| Compound | Case | Theory | Shortest distance from the molecule's S to the surface's W [Å] | Net Bader charge of the adsorbed molecule [e] |
|---|---|---|---|---|
| W(110) + (2×1)-O(3-fold hollow) at θ = 1/2 | butanethiol adsorbed, 1.13 nm² supercell | r²SCAN+rVV10 | 2.59 | 0.12 |